the SiH2Cl2* → SiH2Cl* + Cl* step on Ni/Si-terminated NiSi(111) carrying 1.3 preadsorbed N,N'-diisopropylacetamidinate (iPr-amd) ligands per nm² (1.54 nm² cell, iPr-amd: N,N'-diisopropylacetamidinate) was studied in optB88-vdW//rev-vdW-DF2 (remark: the same calculation in rev-vdW-DF2 missed its lab check on clean surfaces' barriers; the clean surface's cell may differ in width; the clean surface's value is doubtful; it binds differently on the clean surface), where its TS energy shift, covered minus clean surface, gas-referenced equals 0.00 eV.

the cleavage of the Ta–O bond by aqueous OH⁻ in the TaO(OH)2-OTaO(OH)2 cluster model of Ta2O5 (no further explicit waters, etchant at 1 mol/L, hydrolysis) was studied in r2SCAN-D4/SMD//B3LYP-D4 (remark: this method missed its lab check; the change with temperature is unreliable; rough, as its top isn't a saddle; the metal has fewer neighbors than in many solids, so may react far more easily than its film; the metal may hold too few waters; with so few waters the barrier may be far off; ωB97M-V's barriers on metals are below measured ones; forms with a further bridge, which can be much lower, were left out), where its log10 of the pseudo-first-order Eyring rate constant per bond in s⁻¹ at 80 °C and 1 mol/L etchant equals 3.6.

Within HSE06 on r2SCAN geometries, an O atom (bonded to 2 Ga and 2 Zn at 1.88 to 2.24 Å) in amorphous Ga-Zn-O with Ga:Zn = 2:1 (defect-free, quenched sample 6) (remark: such values missed their lab check; a learned potential made the glass) is found to have an electric quadrupole coupling constant C_Q of the O-17 nucleus of -2.93 MHz.

Within r2SCAN ΔSCF on r2SCAN+rVV10 geometries, a surface Hf atom (bonded to 6 O, and to F of the adsorbate; 3.3 Å below the adsorbate-free surface's top heavy atom) beside intact adsorbed SF4 on HfO2 (amorphous, 6.7 surface OH per nm²) (coverage 0.84 per nm²) (remark: its lab check passed, but had no case like this; one small patch, and a learned potential made the glass; less sure for a transition metal in a compound) is found to have a ΔEB(Hf 4f7/2) relative to the substrate line of 0.35 eV, an initial-state Hf 4f7/2 chemical shift referenced to the substrate signal of 0.23 eV and a Hf 4f7/2 final-state shift vs. the substrate line of 0.12 eV.

Within HSE06-D3(BJ)//r2SCAN+rVV10, a neutral S atom on Ge's site in clean Ge(001)-2×1 at an in-plane strain of −3.0% (1.20 nm² cell) (remark: r2SCAN+rVV10 missed its lab check; its electronic state is in doubt) is found to have an energy of the atom in the outermost layer relative to the ninth layer of -3.47 eV, a segregation energy from layer 9 to layer 2, negative if favorable of -2.03 eV, a segregation energy from layer 9 to layer 3 (beneath a dimer row), negative if favorable of -1.64 eV, a segregation energy from layer 9 to layer 4 (between dimer rows), negative if favorable of -0.65 eV and a segregation energy from the ninth to the sixth atomic layer, negative if favourable of -0.17 eV.

Within r2SCAN on HSE06 geometries, the Zr–Zr complex (Zr_{Al}–Zr_{Al}) in corundum (Al2O3) (charge +1, spin 1/2, about D3 symmetry, nucleus: Al with 6 O at 1.83 to 2.01 Å, 3.51 Å from the atom with the most spin, mean of 6 alike) is found to have a ²⁷Al quadrupolar coupling constant of -3.57 MHz and a net spin within the atom's Voronoi cell of 0.001 electrons.

Within LAK on r2SCAN geometries, an O atom (bonded to 4 Zn; 2.66 Å from the defect) at an O vacancy with one H 2.1 Å away (charge -1; as H on metal; the missing O was bonded to 1 Ga and 2 Zn; the metals nearest to the vacant site are Ga at 1.4 Å, Zn at 1.7 Å, Zn at 1.7 Å, Zn at 2.9 Å and Ga at 3.2 Å) in amorphous Ga-Zn oxide (Ga:Zn = 1:5) (remark: such values missed their lab check; a learned potential made the glass; metals trap two of the electrons, and in HSE06 such forms are almost never as stable as charge +1) is found to have an electric quadrupole coupling constant C_Q of the O-17 nucleus of -1.87 MHz.

Within LAK on r2SCAN geometries, an O atom (bonded to 3 In and 1 Zn; 3.16 Å from the defect) at interstitial H (charge -1; as H on metal; nearest metals Ga at 1.6 Å, In at 2.0 Å, Zn at 3.0 Å, Ga at 3.1 Å and In at 3.5 Å) in a-InGaZnO (In:Ga:Zn = 2:3:1) (remark: such values missed their lab check; a learned potential made the glass; usually not the lowest form at this charge; includes a lasting rearrangement of the glass) is found to have an electric quadrupole coupling constant C_Q of the O-17 nucleus of -1.39 MHz.

The recoil ejection of Cl from the surface of Si(111) surface capped with one H per outermost atom and then modified by adding HCl at an areal density of 2.6 nm⁻² (kick along the outward normal to the Cl atom, which has 1 Cl-Si bond to the surface and is outermost, 1.15 nm² cell at 0 K, one trajectory after a recoil of 3.997 eV, the departing fragment being the kicked atoms with any ligands that hung on them, less any that have broken away) was studied in r2SCAN molecular dynamics, where its Δz(t = 281.07 fs) of the outgoing fragment equals 3.52 Å.

Within DD-r2SCAN, the B–Mg complex (B_{C}–Mg_{Si}) in 4H-SiC (on the hexagonal site of Si and the quasi-cubic site of C, net spin 1 μB at charge 0 and 0 μB at charge -1) (remark: one charge is never the lowest (negative U); such values missed their lab check) is found to have a luminescence band width at 0 K for capture of an electron by the defect with charge 0 of 0.41 eV and a luminescence band width at 0 K for capture of a hole by the defect with charge -1 of 0.31 eV.

Within RPBE//rev-vdW-DF2, the reaction RhF6* → RhF5* + F* on Rh(111) precovered with 23.8 B per nm² (1.01 nm² cell) (remark: the surface itself rearranges; the layer rearranges into a lower form than its reference; an adsorbed state may be short-lived; the layer has a lower arrangement that the search missed; counts from the reactant's rearranged layer; the top lies below the separated reactants or products) is found to have an activation energy from the adsorbed reactant of -0.08 eV.

A Zr atom (in C9H17N2Zr; bonded to 2 N and 5 C, and to Ge of the surface) of the adsorbed product of the step Ge-H* + ZrCp(NMe2)3 → Ge-Zr(C5H5)(NMe2)2* + HNMe2 on H-terminated Ge(100)-(2×1) (one H per dimer atom) (coverage 0.78 per nm²) was studied in HSE06 ΔSCF on r2SCAN+rVV10 geometries (remark: its lab check passed, but had no case like this; its calibration, in a metal, may not carry over; the product may have lower forms; less sure for a transition metal in a compound), where its Zr 3d5/2 core-level binding energy (CLBE, from the surface's pre-adsorption vacuum level, aligned to one measured peak) equals 185.03 eV.